Simulation summary

| crystal | space group | system | method | remark | result |
|---|---|---|---|---|---|
| SrCd₂Sb₂ (strontium cadmium antimonide) | P3̄m1 | - | r²SCAN+rVV10 | - | root-mean-square displacement of Sr along one axis at 0 K 0.047 Å; root-mean-square displacement of Cd along one axis at 0 K 0.046 Å; root-mean-square displacement of Sb along one axis at 0 K 0.041 Å |
| NdNiSi₂ (neodymium nickel silicide) | Cmcm | - | r2SCAN | - | electron-phonon resistivity at 300 K 20.0 μΩ·cm |
| Zn₄MnTe₅ (zinc manganese telluride) | I4̄ | - | r²SCAN+rVV10 and PBEsol+U | - | highest polar longitudinal optical phonon frequency 210 cm^-1 |
| Ag₂InAlO₄ (silver indium aluminum oxide) | P3̄m1 | n-type conduction | r²SCAN + spin-orbit coupling | The undoped crystal's own electrons and holes change the coefficient by 10 μV/K or more up to 10¹⁸ per cm³ at 900 K, and the second set's often at heavier doping and lower temperature too. Those values hang on the gap, and on giving electrons and holes the same relaxation time. r2SCAN usually makes a gap too narrow. HSE06 gives these bands a gap of 2.03 eV | thermoelectric power (TEP) at 300 K with doping of 1e+18 per cubic centimetre -376 μV/K; thermoelectric power (TEP) at 300 K with doping of 1e+19 per cubic centimetre -188 μV/K; thermoelectric power (TEP) at 300 K with doping of 1e+20 per cubic centimetre -57 μV/K |
| IrS₂ (iridium sulfide) | Pnma | - | r2SCAN | - | electronic dielectric constant 14.8; ionic permittivity 1.45; n 3.84; Δn 0.450; reflectance R (hν < E_g) 0.345; α_e 9.90 Å³ per formula unit |
| formicaite (C₂H₂CaO₄) | - | - | r²SCAN+rVV10 and r²SCAN | - | maximum thickness-shear-mode (TSM) coupling coefficient k² 0.1 %; largest effective transverse piezoelectric coefficient of a clamped film 0.04 C m⁻²; maximum energy harvesting figure of merit 0.03 GPa |
| stetindite (CeSiO₄) | - | - | r²SCAN + spin-orbit coupling | - | thermoelectric power of the undoped crystal parallel to the a axis at 900 K 1005 μV/K; intrinsic Seebeck coefficient along the c axis at 900 K 1013 μV/K |
| BaGeOF₄ | Pbcm | n-type conduction | HSE06 + spin-orbit coupling | - | thermoelectric power (TEP) at 900 K with doping of 1e+18 per cubic centimetre -561 μV/K; thermoelectric power (TEP) at 900 K with doping of 1e+19 per cubic centimetre -364 μV/K; thermoelectric power (TEP) at 900 K with doping of 1e+20 per cubic centimetre -178 μV/K |
| K₂MnNb₆Cl₁₈ (potassium manganese niobium chloride) | R3̄ | - | r²SCAN+U and HSE06 | - | vibrational frequency with the highest IR intensity 336 cm^-1; integrated IR intensity (strongest peak) 790 km/mol; summed IR intensity ΣI_IR 4213 km/mol; highest polar longitudinal optical phonon frequency 350 cm^-1 |
| CsAgCl₂ (cesium silver chloride) | P4/nmm | - | r²SCAN+rVV10 | - | 298 K rms displacement ⟨u_c²⟩^(1/2) of cesium atoms 0.156 Å; rms displacement of Cs perpendicular to c at 298 K 0.193 Å; 298 K rms displacement ⟨u_c²⟩^(1/2) of silver atoms 0.160 Å; rms displacement of Ag perpendicular to c at 298 K 0.206 Å; 298 K rms displacement ⟨u_c²⟩^(1/2) of chlorine atoms 0.194 Å; rms displacement of Cl perpendicular to c at 298 K 0.200 Å |
| beta-ZnMoO₄ | - | at T = 600 K | r2SCAN | - | median heat-carrier MFP 2.0 nm; median group velocity v_g of the heat carriers 2.8 km s⁻¹; median lifetime of heat-carrying phonons 0.82 ps |
| Zr11VO24 | P1 | - | r²SCAN+U and HSE06 | - | maximum longitudinal piezoelectric coefficient e_33* 0.47 C m⁻²; longitudinal d_max 2.2 pC/N; maximum shear piezoelectric charge constant 3.6 pC/N; magnitude of the piezoelectric charge constant under hydrostatic pressure 1.2 pC/N; maximum longitudinal piezoelectric voltage coefficient g_33* 12.8 mV m/N; maximum thickness-mode electromechanical coupling coefficient k_t² 0.3 % |
| BeCdGe₂P₄ | I4̄ | - | r2SCAN | - | Be-projected mean phonon frequency 449 cm^-1; Cd-projected mean phonon frequency 114 cm^-1; Ge-projected mean phonon frequency 195 cm^-1; P-projected mean phonon frequency 306 cm^-1 |
| AlSiSe | R3̄m | n-type conduction | r²SCAN + spin-orbit coupling | - | highest power factor normalised by the relaxation time at 300 K 12 ×10¹⁰ W/(m K² s); highest power factor normalised by the relaxation time at 600 K 31 ×10¹⁰ W/(m K² s); highest power factor normalised by the relaxation time at 900 K 53 ×10¹⁰ W/(m K² s) |
| PtGe₂Te₂Se₂ | C2/m | - | HSE06 + spin-orbit coupling | - | undoped Seebeck coefficient α at 300 K (scattering rate ∝ DOS) -647 μV/K; undoped Seebeck coefficient α at 600 K (scattering rate ∝ DOS) -313 μV/K; undoped Seebeck coefficient α at 900 K (scattering rate ∝ DOS) -190 μV/K |
| Ba₆PtTi₅O₁₈ (barium platinum titanium oxide) | P3m1 | at T = 300 K | r2SCAN | - | cubic anharmonic force as a percentage of the harmonic force at classical thermal displacements 14; 4ph percentage of the scattering rate of heat-carrying modes 16; 100 × κ_C/(κ_P + κ_C) 27 |
| delta′-SrSiO₃ | - | at T = 600 K | r2SCAN | - | phonon frequency below which 50% of the heat is carried for a grain size of 100 nm 58 cm^-1; phonon frequency below which 90% of the heat is carried for a grain size of 100 nm 280 cm^-1 |
| Mg₂Rh₅BeB₂ (magnesium rhodium beryllium boride) | P4/mbm | mobile holes (h⁺) | r²SCAN + spin-orbit coupling | The undoped crystal's own electrons and holes change the coefficient by 10 μV/K or more up to 10²¹ per cm³ at 300 K, up to 10²¹ at 600 K and up to 10²¹ at 900 K, and the second set's often at heavier doping and lower temperature too. Those values hang on the overlap, and on giving electrons and holes the same relaxation time. r2SCAN can close a real gap | thermoelectric power (TEP) at 300 K with doping of 1e+18 per cubic centimetre 1 μV/K; thermoelectric power (TEP) at 300 K with doping of 1e+19 per cubic centimetre 1 μV/K; thermoelectric power (TEP) at 300 K with doping of 1e+20 per cubic centimetre 1 μV/K; thermoelectric power (TEP) at 300 K with doping of 1e+21 per cubic centimetre 1 μV/K |
| YBO₃ | Cmcm | - | r2SCAN | - | vibrational frequency with the highest IR intensity 997 cm^-1; integrated IR intensity (strongest peak) 899 km/mol; summed IR intensity ΣI_IR 4711 km/mol; highest polar longitudinal optical phonon frequency 1201 cm^-1 |
| CaAl₂Se₂S₂ | Cccm | - | r2SCAN | - | root-mean-square displacement of Ca along one axis at 0 K 0.061 Å; root-mean-square displacement of Al along one axis at 0 K 0.053 Å; root-mean-square displacement of Se along one axis at 0 K 0.045 Å; root-mean-square displacement of S along one axis at 0 K 0.054 Å |
| Pb₅Zr₄TiO₁₅ (lead zirconium titanium oxide) | Cm | - | r2SCAN | - | vibrational frequency with the highest IR intensity 269 cm^-1; integrated IR intensity (strongest peak) 4392 km/mol; summed IR intensity ΣI_IR 35168 km/mol; highest polar longitudinal optical phonon frequency 741 cm^-1 |
| BaCu₂O₄ (barium copper oxide) | I4₁/a | at T = 300 K | r2SCAN | - | lattice contribution to the thermal conductivity 7.6 W/m-K; isotopically pure κ_ph 7.7 W/m-K; κ_lat (grain size 100 nm) 4.9 W/m-K; thermal diffusivity α (lattice only) 3.1 mm²/s; volumetric heat capacity at constant volume 2.44 MJ/(m³ K); heat-capacity-weighted anharmonic linewidth (% of frequency) 1.7 |
| Sr₂LaSbO₆ | R3̄ | - | r2SCAN | - | root-mean-square displacement of Sr along one axis at 0 K 0.044 Å; root-mean-square displacement of La along one axis at 0 K 0.032 Å; root-mean-square displacement of Sb along one axis at 0 K 0.029 Å; root-mean-square displacement of O along one axis at 0 K 0.064 Å |
| CaZn₃O₄ (calcium zinc oxide) | Cm | - | r2SCAN | - | pressure derivative of the highest mode frequency 4.3 cm-1/GPa; Grüneisen constant of the highest-frequency vibration 0.96; lowest Grüneisen parameter among modes from 50 cm-1 upward -2.5; B_0 123 GPa |